Relaxed structures from a DFT study of these cases:
- an O vacancy with added 2 H near the interface of orthorhombic Hf0.5Zr0.5O2(100) on amorphous SiO2
- an O vacancy near the interface of orthorhombic Hf0.5Zr0.5O2(100) on amorphous SiO2

They can include metastable forms and reference structures, such as a clean host or a free molecule. Learned potentials proposed many of the starting structures, and made any amorphous part.

A periodic cell (H2Hf25O173Si37Zr25, charge +3, net moment 1 μB), relaxed in r2SCAN:
262
Lattice="11.3069 0 0 0.0483 11.343 0 0 0 25.8547" pbc="T T T"
O 11.162 10.31 0.019
O 6.724 1.113 0.145
O 2.794 6.031 0.106
O 4.703 7.809 0.213
O 9.288 1.928 0.287
O 0.283 6.766 0.315
O 7.149 8.835 0.274
O 2.429 10.884 0.331
O 4.837 4.208 0.464
Zr 2.439 1.884 0.944
Zr 9.082 4.148 0.92
Hf 1.02 4.94 0.886
Zr 11.313 8.628 1.144
Zr 6.867 10.759 1.243
Hf 5.897 2.835 1.349
Zr 4.597 5.983 1.261
Hf 3.649 9.563 1.323
Hf 10.479 0.651 1.409
Hf 8.222 7.448 1.383
O 8.816 10.759 1.708
O 4.265 1.605 1.791
O 10.89 3.713 1.825
O 1.947 8.461 1.763
O 6.538 6.274 1.865
O 7.694 3.369 2.425
O 2.032 3.482 2.425
O 0.964 1.131 2.466
O 9.934 7.968 2.537
O 5.377 10.171 2.457
O 8.871 5.661 2.571
O 6.521 1.077 2.728
O 3.289 5.657 2.732
O 4.21 7.986 2.702
O 11.075 10.268 2.654
O 0.73 6.18 2.942
O 7.518 8.707 2.983
O 3.049 10.744 3.022
O 9.803 1.631 3.108
O 5.315 3.986 3.07
Zr 0.273 2.893 3.608
Zr 7.065 5.127 3.624
Zr 2.42 7.393 3.589
Zr 4.688 0.606 3.67
Zr 9.303 9.752 3.692
Hf 7.977 1.849 4.014
Hf 3.451 4.105 4.03
Hf 10.307 6.346 3.977
Hf 5.707 8.659 3.987
Hf 1.252 10.949 3.983
O 3.5 2.03 4.458
O 10.335 4.285 4.5
O 5.861 6.578 4.54
O 1.238 8.83 4.459
O 8.089 11.122 4.514
O 0.517 1.338 5.043
O 7.316 3.595 5.061
O 9.582 8.154 5.054
O 5.091 10.389 5.051
O 1.687 3.599 5.215
O 2.756 5.885 5.245
O 8.451 5.877 5.215
O 3.917 8.164 5.207
O 10.748 10.438 5.249
O 6.176 1.337 5.311
O 4.712 4.322 5.735
O 0.14 6.548 5.715
O 6.945 8.808 5.715
O 2.474 11.118 5.709
O 9.169 2.04 5.763
Zr 4.565 6.453 6.142
Zr 2.321 1.843 6.297
Zr 9.079 4.118 6.276
Zr 0.112 8.692 6.264
Zr 6.882 10.936 6.306
Hf 10.384 0.672 6.628
Hf 1.243 5.133 6.632
Hf 8.228 7.487 6.572
Hf 3.671 9.737 6.624
Hf 5.854 2.904 6.688
H 6.442 6.213 7.083
O 1.958 8.56 7.118
O 4.146 1.742 7.188
O 10.927 4.006 7.155
O 8.716 10.815 7.154
O 0.86 1.186 7.619
O 9.97 7.961 7.639
O 7.645 3.469 7.72
O 5.442 10.261 7.68
O 8.715 5.757 7.827
O 4.324 8.01 7.782
O 11.07 10.255 7.822
O 2.017 3.507 7.935
O 3.571 5.668 7.945
O 6.572 1.171 7.953
O 0.862 6.248 8.329
O 7.544 8.513 8.301
O 9.79 1.764 8.424
O 3.081 10.812 8.385
O 5.297 3.842 8.497
H 4.379 5.984 8.462
Zr 2.517 7.515 8.928
Zr 9.241 9.746 8.906
Zr 4.796 0.652 8.991
Zr 0.212 2.895 8.987
Zr 6.999 5.144 8.998
Hf 10.247 6.424 9.192
Hf 1.234 10.86 9.169
Hf 5.727 8.722 9.269
Hf 7.965 1.912 9.373
Hf 3.441 3.964 9.463
O 5.625 6.528 9.518
O 1.196 8.79 9.634
O 10.323 4.366 9.804
O 8.282 11.272 9.938
O 3.524 1.926 10.022
O 0.627 1.231 10.138
O 9.643 8.151 10.22
O 2.716 5.829 10.291
O 5.17 10.463 10.263
O 7.338 3.699 10.439
O 8.447 5.975 10.399
O 10.72 10.39 10.374
O 3.932 8.205 10.478
O 6.206 1.454 10.637
O 1.629 3.532 10.662
O 7.058 8.946 10.882
O 11.328 6.544 11.01
O 4.689 4.303 11.089
O 2.229 10.819 11.141
O 9.189 2.203 11.157
Zr 9.077 4.281 11.54
Zr 4.42 6.413 11.468
Zr 0.166 8.68 11.482
Zr 2.184 1.519 11.588
Hf 10.037 0.413 11.706
Zr 6.758 10.944 11.705
Hf 8.271 7.576 11.834
Hf 1.253 5.279 11.893
O 6.382 6.45 12.074
Hf 5.918 3.027 12.176
O 1.893 8.193 12.233
Hf 3.374 9.535 12.371
O 10.891 3.986 12.536
O 0.291 1.474 12.644
O 8.494 11.088 12.579
O 3.049 5.784 12.879
O 9.917 8.19 12.884
O 3.502 0.897 12.982
O 8.771 5.824 12.994
O 11.015 10.319 12.966
O 5.224 10.358 13.127
O 6.115 1.246 13.16
O 7.462 3.825 13.236
O 4.614 7.785 13.151
O 1.908 3.251 13.305
Si 0.291 2.864 13.459
Si 6.114 7.288 13.525
O 7.303 8.332 13.488
O 4.528 3.367 13.594
Si 4.838 0.47 13.833
O 0.83 5.853 13.798
Si 10.365 9.269 14.05
Si 7.803 5.179 14.161
O 2.7 9.841 14.192
Si 3.171 3.467 14.438
Si 2.308 6.095 14.374
O 6.461 6.054 14.551
O 0.339 8.663 14.805
O 11.013 2.642 14.89
O 9.233 9.604 15.144
O 2.9 4.847 15.219
O 2.589 7.423 15.212
Si 1.892 8.891 15.217
O 4.79 0.639 15.445
O 2.867 2.285 15.496
O 8.655 4.993 15.499
O 0.366 0.236 16.005
Si 11.05 1.706 16.22
Si 4.115 1.796 16.408
O 9.512 7.343 16.425
O 5.05 3.135 16.536
O 9.498 1.515 16.614
Si 9.217 8.93 16.645
Si 9.407 5.761 16.734
O 1.802 9.501 16.72
O 10.796 4.971 17
Si 0.566 10.442 17.183
O 0.546 2.581 17.311
O 7.497 3.067 17.294
O 7.792 9.15 17.426
O 10.471 9.631 17.417
Si 6.044 3.584 17.741
O 3.692 1.371 17.911
Si 8.682 2.15 17.857
Si 11.081 3.781 18.084
O 6.111 5.165 18.115
O 8.657 5.579 18.135
O 0.909 11.226 18.551
O 8.032 0.943 18.693
O 9.732 3.08 18.685
Si 7.072 8.922 18.895
Si 7.335 5.816 18.999
O 5.565 2.775 19.056
O 5.456 9.087 19.177
O 0.698 4.329 19.259
O 7.289 7.385 19.293
Si 4.273 1.858 19.366
O 1.28 6.92 19.683
O 7.793 9.95 19.915
Si 8.431 0.063 19.982
Si 0.3 10.925 20.019
O 10.06 11.269 20.063
O 4.755 0.563 20.177
Si 1.115 5.436 20.317
O 0.503 9.358 20.28
O 3.298 2.672 20.396
O 7.456 5.064 20.419
O 3.071 8.761 20.418
Si 1.562 8.215 20.622
Si 4.681 8.819 20.593
O 2.53 5.081 20.992
O 0.975 0.483 21.134
O 5.034 4.456 21.183
O 7.969 0.88 21.276
O 5.17 7.456 21.334
Si 3.548 3.926 21.42
O 0.029 5.523 21.533
Si 4.7 0.165 21.745
Si 6.55 4.637 21.678
O 5.058 9.935 21.714
O 1.202 7.788 22.168
O 7.14 3.26 22.258
O 3.264 0.428 22.387
Si 7.221 1.667 22.427
Si 1.692 0.667 22.543
O 5.754 1.023 22.621
O 6.492 5.79 22.835
Si 0.394 6.495 22.767
Si 5.435 7.014 22.86
O 3.423 3.656 23.032
O 1.403 2.136 23.17
O 4.033 6.591 23.578
O 10.39 6.772 23.665
O 1.223 10.929 23.66
O 8.112 1.451 23.777
O 1.512 5.843 23.762
O 6.032 8.229 23.783
Si 2.533 2.85 24.112
Si 2.702 6.677 24.468
O 2.26 8.244 24.863
O 3.335 1.756 24.989
Si 10.149 6.47 25.245
Si 1.121 11.127 25.237
Si 7.92 1.951 25.263
Si 5.755 8.744 25.266
O 1.879 3.589 25.478
O 10.631 4.793 25.487
O 7.405 3.448 25.642
O 5.162 10.203 25.698
O 0.607 1.254 25.791
O 8.61 5.942 25.816
O 9.665 8.034 25.839

A periodic cell (H2Hf25O173Si37Zr25, charge +3, net moment 1 μB), relaxed in r2SCAN:
262
Lattice="11.3069 0 0 0.0483 11.343 0 0 0 25.8547" pbc="T T T"
O 11.176 10.288 0.029
O 2.811 6.015 0.064
O 6.739 1.101 0.158
O 4.707 7.808 0.22
O 9.304 1.91 0.294
O 0.31 6.763 0.297
O 7.158 8.82 0.284
O 2.446 10.868 0.331
O 4.86 4.184 0.441
Zr 2.446 1.86 0.944
Zr 9.1 4.136 0.938
Hf 1.046 4.947 0.906
Zr 4.608 5.957 1.23
Zr 11.321 8.606 1.154
Hf 3.66 9.543 1.33
Zr 6.87 10.743 1.257
Hf 10.489 0.63 1.416
Hf 5.911 2.822 1.352
Hf 8.228 7.43 1.395
O 1.96 8.446 1.748
O 8.822 10.74 1.722
O 4.274 1.594 1.798
O 10.91 3.704 1.837
O 6.541 6.266 1.873
O 2.036 3.442 2.443
O 7.7 3.355 2.435
O 0.969 1.107 2.469
O 9.939 7.954 2.548
O 5.385 10.144 2.47
O 3.246 5.623 2.633
O 8.876 5.649 2.589
O 6.526 1.061 2.741
O 4.212 7.962 2.728
O 11.08 10.251 2.666
O 0.72 6.173 2.917
O 7.523 8.685 3.004
O 3.058 10.731 3.023
O 9.812 1.621 3.112
O 5.315 3.998 3.055
Zr 0.284 2.873 3.615
Zr 7.062 5.13 3.641
Zr 2.424 7.36 3.582
Zr 4.687 0.586 3.674
Zr 9.306 9.734 3.7
Hf 7.987 1.845 4.014
Hf 3.446 4.093 3.987
Hf 10.322 6.334 3.995
Hf 5.709 8.617 4.013
Hf 1.265 10.927 3.987
O 3.505 2.014 4.462
O 10.345 4.272 4.503
O 1.264 8.819 4.458
O 8.107 11.121 4.529
O 5.872 6.558 4.576
O 0.534 1.314 5.045
O 7.321 3.584 5.07
O 2.78 5.852 5.108
O 9.599 8.132 5.063
O 5.096 10.367 5.063
O 1.699 3.593 5.237
O 8.474 5.864 5.235
O 6.181 1.326 5.319
O 3.939 8.125 5.265
O 10.76 10.412 5.258
O 4.705 4.294 5.717
O 0.21 6.547 5.706
O 6.978 8.828 5.722
O 2.506 11.1 5.714
O 9.193 2.037 5.762
Zr 4.508 6.38 6.21
Zr 2.321 1.839 6.302
Zr 9.147 4.1 6.27
Zr 0.127 8.659 6.264
Zr 6.891 10.928 6.304
Hf 10.397 0.648 6.623
Hf 8.22 7.483 6.576
Hf 3.681 9.72 6.626
Hf 5.866 2.909 6.661
Hf 1.371 5.155 6.674
H 6.448 6.238 7.123
O 1.984 8.563 7.123
O 4.159 1.776 7.202
O 10.963 4.014 7.178
O 8.714 10.836 7.173
O 0.856 1.148 7.612
O 9.946 7.966 7.638
O 7.657 3.456 7.721
O 3.169 5.68 7.704
O 5.442 10.266 7.701
O 8.74 5.74 7.824
O 4.383 7.933 7.85
O 11.073 10.231 7.824
O 6.556 1.194 7.975
O 2.009 3.417 7.952
O 7.539 8.536 8.319
O 9.797 1.754 8.426
O 5.277 4.026 8.412
O 0.773 6.284 8.356
O 3.097 10.824 8.39
H 5.074 6.584 8.813
Zr 2.511 7.469 8.895
Zr 9.253 9.74 8.901
Zr 4.775 0.694 8.992
Zr 0.203 2.899 8.98
Zr 7.089 5.08 8.957
Hf 10.236 6.431 9.201
Hf 1.242 10.848 9.165
Hf 5.738 8.845 9.312
Hf 7.986 1.881 9.38
Hf 3.435 4.053 9.383
O 5.696 6.567 9.561
O 1.21 8.781 9.638
O 10.294 4.366 9.816
O 3.558 2.005 10.018
O 8.281 11.262 9.958
O 0.654 1.234 10.128
O 9.635 8.157 10.233
O 2.737 5.85 10.271
O 5.156 10.526 10.304
O 7.348 3.68 10.415
O 8.41 5.979 10.406
O 10.73 10.393 10.375
O 3.971 8.209 10.484
O 1.619 3.567 10.648
O 6.216 1.475 10.655
O 7.052 8.982 10.91
O 11.316 6.544 11.033
O 4.695 4.346 11.057
O 2.248 10.842 11.132
O 9.2 2.2 11.165
Zr 9.072 4.278 11.543
Zr 4.382 6.432 11.524
Zr 0.178 8.678 11.478
Zr 2.197 1.554 11.559
Hf 10.052 0.412 11.713
Zr 6.769 10.985 11.742
Hf 8.267 7.587 11.841
Hf 1.231 5.273 11.904
O 6.357 6.488 12.069
Hf 5.89 3.047 12.156
O 1.914 8.204 12.229
Hf 3.375 9.568 12.374
O 10.881 3.986 12.544
O 0.306 1.478 12.631
O 8.506 11.118 12.607
O 3.018 5.789 12.894
O 9.915 8.199 12.884
O 3.497 0.905 12.974
O 8.759 5.834 12.991
O 11.026 10.32 12.966
O 5.228 10.374 13.144
O 6.101 1.273 13.173
O 7.439 3.84 13.215
O 4.601 7.798 13.194
O 1.897 3.265 13.305
Si 0.286 2.858 13.459
Si 6.109 7.309 13.537
O 7.306 8.343 13.5
O 4.505 3.391 13.578
Si 4.826 0.488 13.839
O 0.803 5.854 13.812
Si 10.366 9.275 14.05
Si 7.79 5.184 14.154
O 2.695 9.854 14.195
Si 3.157 3.478 14.439
Si 2.277 6.1 14.394
O 6.452 6.06 14.545
O 0.339 8.668 14.806
O 10.995 2.625 14.882
O 9.236 9.614 15.144
O 2.881 4.853 15.229
O 2.576 7.429 15.221
Si 1.889 8.902 15.22
O 4.776 0.649 15.452
O 2.858 2.293 15.493
O 8.643 4.99 15.49
O 0.353 0.232 16.007
Si 11.035 1.701 16.22
Si 4.103 1.807 16.412
O 9.502 7.344 16.41
O 5.039 3.144 16.534
O 9.485 1.513 16.62
Si 9.214 8.931 16.642
Si 9.398 5.763 16.723
O 1.8 9.509 16.724
O 10.787 4.973 16.987
Si 0.559 10.443 17.188
O 0.536 2.584 17.301
O 7.487 3.069 17.296
O 7.789 9.152 17.421
O 10.469 9.624 17.421
Si 6.034 3.592 17.739
O 3.679 1.383 17.915
Si 8.674 2.156 17.862
Si 11.076 3.787 18.074
O 6.104 5.173 18.107
O 8.65 5.583 18.124
O 0.902 11.233 18.552
O 8.025 0.953 18.706
O 9.728 3.09 18.68
Si 7.07 8.925 18.891
Si 7.329 5.819 18.992
O 5.553 2.787 19.055
O 0.703 4.336 19.242
O 5.454 9.093 19.172
O 7.287 7.387 19.288
Si 4.266 1.865 19.371
O 1.289 6.923 19.676
O 7.792 9.951 19.91
Si 8.428 0.064 19.988
Si 0.298 10.928 20.022
O 10.057 11.268 20.063
O 4.755 0.569 20.175
Si 1.116 5.438 20.308
O 0.507 9.36 20.274
O 3.293 2.673 20.405
O 7.449 5.058 20.407
O 3.074 8.759 20.425
Si 1.563 8.216 20.621
Si 4.686 8.824 20.592
O 2.525 5.078 20.992
O 0.969 0.483 21.142
O 5.032 4.455 21.195
O 7.968 0.871 21.287
O 5.189 7.463 21.327
Si 3.544 3.927 21.43
O 11.325 5.526 21.514
Si 4.7 0.17 21.745
Si 6.553 4.634 21.675
O 5.063 9.941 21.712
O 1.189 7.787 22.163
O 7.149 3.26 22.254
O 3.262 0.428 22.383
Si 7.222 1.667 22.433
Si 1.691 0.663 22.549
O 5.75 1.031 22.622
O 6.508 5.794 22.826
Si 0.386 6.487 22.757
Si 5.448 7.016 22.852
O 3.417 3.654 23.04
O 1.401 2.13 23.181
O 4.042 6.583 23.551
O 1.515 5.827 23.732
O 10.387 6.751 23.666
O 1.229 10.917 23.663
O 8.112 1.448 23.782
O 6.038 8.224 23.788
Si 2.532 2.844 24.122
Si 2.704 6.665 24.433
O 2.27 8.232 24.824
O 3.338 1.742 24.988
Si 1.132 11.105 25.241
Si 7.934 1.939 25.273
Si 10.161 6.454 25.251
Si 5.765 8.738 25.272
O 1.887 3.574 25.498
O 10.65 4.785 25.508
O 7.425 3.436 25.655
O 5.177 10.197 25.707
O 0.615 1.232 25.796
O 8.622 5.923 25.829
O 9.675 8.015 25.85

A periodic cell (H2Hf25O173Si37Zr25, charge +4), relaxed in r2SCAN:
262
Lattice="11.3069 0 0 0.0483 11.343 0 0 0 25.8547" pbc="T T T"
O 11.184 10.315 0.028
O 6.718 1.097 0.142
O 2.84 6.03 0.179
O 4.921 7.675 0.227
O 7.25 8.857 0.249
O 9.288 1.923 0.285
O 0.304 6.788 0.333
O 2.459 10.971 0.333
O 4.848 4.169 0.425
Zr 9.086 4.131 0.929
Hf 1.042 4.973 0.937
Zr 2.406 1.884 0.97
Hf 3.592 9.389 1.111
Zr 11.304 8.647 1.165
Zr 6.846 10.729 1.236
Hf 5.9 2.801 1.343
Zr 4.642 5.897 1.323
Hf 10.461 0.65 1.415
Hf 8.226 7.43 1.398
O 8.804 10.765 1.723
O 4.242 1.615 1.771
O 10.899 3.7 1.817
O 6.585 6.236 1.884
O 1.874 8.481 1.876
O 7.685 3.348 2.425
O 2.03 3.464 2.424
O 5.333 10.127 2.393
O 0.945 1.127 2.458
O 9.922 7.958 2.545
O 8.893 5.632 2.574
O 4.182 7.95 2.646
O 6.484 1.057 2.727
O 11.054 10.267 2.664
O 3.254 5.638 2.76
O 0.715 6.144 2.945
O 5.295 4.038 3.016
O 7.499 8.7 2.968
O 3.019 10.732 2.996
O 9.788 1.631 3.111
Zr 4.621 0.545 3.618
Zr 0.255 2.879 3.615
Zr 7.077 5.111 3.632
Zr 2.418 7.385 3.6
Zr 9.287 9.743 3.697
Hf 5.673 8.649 3.944
Hf 7.949 1.824 4.015
Hf 3.445 4.088 4.045
Hf 10.303 6.332 3.987
Hf 1.256 10.922 3.972
O 3.502 2.015 4.452
O 10.326 4.271 4.509
O 5.843 6.564 4.518
O 1.223 8.817 4.488
O 8.074 11.107 4.514
O 0.513 1.317 5.038
O 5.079 10.367 5.029
O 7.302 3.572 5.058
O 9.567 8.139 5.058
O 1.678 3.582 5.215
O 8.44 5.862 5.217
O 3.902 8.148 5.183
O 6.176 1.315 5.326
O 2.748 5.867 5.269
O 10.725 10.424 5.256
O 4.718 4.307 5.726
O 0.13 6.535 5.723
O 6.922 8.786 5.7
O 2.473 11.107 5.704
O 9.162 2.027 5.759
Zr 4.564 6.44 6.131
Zr 2.315 1.824 6.288
Zr 9.071 4.097 6.276
Zr 0.095 8.683 6.267
Zr 6.866 10.914 6.295
Hf 10.376 0.659 6.62
Hf 1.236 5.118 6.632
Hf 8.209 7.477 6.566
Hf 3.661 9.722 6.615
Hf 5.849 2.879 6.683
H 6.432 6.206 7.082
O 1.95 8.551 7.122
O 4.134 1.736 7.195
O 10.914 3.993 7.16
O 8.702 10.807 7.154
O 0.852 1.175 7.622
O 9.949 7.951 7.643
O 7.636 3.451 7.721
O 5.425 10.249 7.679
O 8.7 5.745 7.827
O 4.317 7.997 7.778
O 11.061 10.244 7.825
O 2.005 3.499 7.936
O 3.566 5.657 7.94
O 6.555 1.157 7.966
O 0.853 6.242 8.329
O 7.527 8.516 8.303
O 9.779 1.75 8.428
O 3.071 10.801 8.379
O 5.293 3.837 8.497
H 4.371 5.974 8.456
Zr 2.503 7.502 8.914
Zr 9.232 9.745 8.897
Zr 4.781 0.638 8.99
Zr 0.2 2.885 8.983
Zr 6.987 5.129 8.993
Hf 10.236 6.414 9.182
Hf 1.225 10.861 9.163
Hf 5.713 8.715 9.261
Hf 7.952 1.9 9.37
Hf 3.436 3.952 9.452
O 5.623 6.527 9.524
O 1.197 8.788 9.641
O 10.319 4.361 9.806
O 8.265 11.259 9.941
O 3.513 1.918 10.017
O 0.608 1.224 10.15
O 9.633 8.145 10.219
O 2.714 5.818 10.287
O 5.149 10.448 10.281
O 7.33 3.69 10.442
O 8.441 5.966 10.396
O 10.711 10.384 10.373
O 3.917 8.196 10.485
O 6.197 1.444 10.648
O 1.622 3.524 10.659
O 7.043 8.932 10.894
O 11.328 6.546 11.003
O 4.683 4.292 11.091
O 2.233 10.824 11.128
O 9.182 2.197 11.16
Zr 9.073 4.272 11.536
Zr 4.424 6.395 11.461
Zr 0.148 8.678 11.469
Zr 2.177 1.524 11.585
Hf 10.044 0.42 11.702
Zr 6.759 10.947 11.708
Hf 8.271 7.56 11.815
Hf 1.253 5.272 11.875
O 6.385 6.435 12.081
Hf 5.917 3.024 12.184
O 1.896 8.201 12.226
Hf 3.401 9.538 12.307
O 10.892 3.992 12.529
O 8.5 11.085 12.578
O 0.285 1.475 12.665
O 3.039 5.791 12.873
O 9.904 8.188 12.88
O 3.503 0.915 12.975
O 8.777 5.825 12.991
O 11.011 10.31 12.96
O 4.616 7.778 13.143
O 5.21 10.36 13.129
O 6.116 1.241 13.172
O 7.464 3.826 13.246
O 1.908 3.265 13.296
Si 0.292 2.877 13.46
Si 6.112 7.28 13.522
O 7.292 8.345 13.475
O 4.532 3.377 13.606
Si 4.828 0.473 13.833
O 0.822 5.877 13.787
Si 10.35 9.266 14.042
O 2.675 9.832 14.132
Si 7.818 5.18 14.164
Si 3.166 3.474 14.436
Si 2.304 6.106 14.367
O 6.487 6.071 14.565
O 0.326 8.671 14.807
O 11.025 2.703 14.903
O 9.217 9.594 15.138
O 2.888 4.857 15.213
O 2.58 7.436 15.206
Si 1.885 8.903 15.193
O 4.764 0.637 15.445
O 2.848 2.295 15.492
O 8.683 5.007 15.499
O 0.365 0.284 15.967
Si 11.05 1.75 16.218
Si 4.09 1.795 16.407
O 5.025 3.132 16.545
O 9.53 7.357 16.459
O 9.497 1.545 16.602
Si 9.232 8.948 16.649
Si 9.418 5.77 16.743
O 1.814 9.553 16.681
O 10.801 4.993 17.049
Si 0.577 10.496 17.145
O 0.534 2.604 17.337
O 7.478 3.069 17.294
O 7.809 9.151 17.44
O 10.486 9.677 17.392
Si 8.669 2.155 17.849
Si 6.021 3.567 17.752
O 3.662 1.361 17.907
Si 11.067 3.792 18.127
O 6.086 5.144 18.149
O 8.631 5.587 18.129
O 0.918 11.309 18.5
O 8.034 0.932 18.677
O 9.702 3.091 18.692
Si 7.086 8.931 18.909
Si 7.314 5.804 19.011
O 5.554 2.734 19.056
O 5.476 9.096 19.196
O 0.647 4.317 19.34
O 7.289 7.381 19.287
Si 4.245 1.838 19.364
O 1.23 6.915 19.672
O 7.83 9.947 19.922
Si 8.454 0.07 19.973
Si 0.327 10.967 19.966
O 10.087 11.304 20.044
O 0.535 9.388 20.116
O 4.703 0.535 20.178
Si 1.14 5.444 20.347
O 3.276 2.665 20.39
O 7.464 5.078 20.439
O 3.078 8.722 20.381
Si 1.544 8.237 20.558
Si 4.681 8.806 20.6
O 2.621 5.132 20.891
O 1.019 0.461 21.119
O 5.067 4.381 21.186
O 7.997 0.882 21.268
O 5.185 7.443 21.338
Si 3.553 3.935 21.388
Si 6.567 4.613 21.696
O 0.175 5.516 21.657
O 5.026 9.922 21.731
Si 4.695 0.158 21.753
O 1.114 7.926 22.103
O 7.192 3.252 22.27
O 3.279 0.458 22.433
Si 7.246 1.655 22.425
Si 1.697 0.66 22.546
O 5.77 1.022 22.591
O 6.471 5.76 22.85
Si 0.446 6.619 22.807
Si 5.46 7.026 22.877
O 3.343 3.728 23
O 1.389 2.127 23.176
O 4.067 6.713 23.651
O 10.393 6.798 23.664
O 6.165 8.218 23.746
O 1.22 10.929 23.66
O 8.117 1.419 23.781
O 1.581 6.194 23.879
Si 2.496 2.899 24.091
Si 2.802 6.937 24.645
O 3.363 1.846 24.978
Si 10.168 6.467 25.235
O 2.6 8.451 25.214
Si 5.867 8.686 25.239
Si 1.13 11.14 25.237
Si 7.917 1.934 25.262
O 1.845 3.622 25.459
O 10.664 4.812 25.503
O 7.41 3.433 25.641
O 5.19 10.116 25.631
O 0.6 1.268 25.779
O 8.632 5.928 25.814
O 9.682 8.017 25.847
